First-principles data

Experiment gives SrTiO3 (Pm-3m) a formation enthalpy of -3.44 eV/atom (perovskite, 298 K). r²SCAN predicts that cubic SrTiO₃ in Pm3̄m, #221 has a formation energy of -3.45 eV per atom.
In the lab, ZnSiAs2 (I-42d) shows a formation enthalpy of -92.9 kJ/mol. HSE06 predicts that chalcopyrite ZnSiAs₂ in I4̄2d, #122 has a formation energy of -0.27 eV per atom.